Computed values

crystal  system  theory  remark  result
surface reaction MoO2Cl2* + SiI3* → MoO2Cl* + SiClI3* on an Si-terminated (10-11) slab of hexagonal MoSi2  -  rev-vdW-DF2  this method missed its lab check; the surface itself rearranges; an adsorbate has partly split; a lower path, on which other bonds change too, may exist  activation barrier from the separately adsorbed reactants 2.30 eV
zinc-blende InP  defect pair of a C substitutional on P and a Cd substitutional on In (CP–CdIn), q = -1, C3v  r²SCAN  may depend on the cell's size and k-points  mean distance from C to 3 In neighbours (for the defect's C) 2.225 Å; net spin moment 1 μB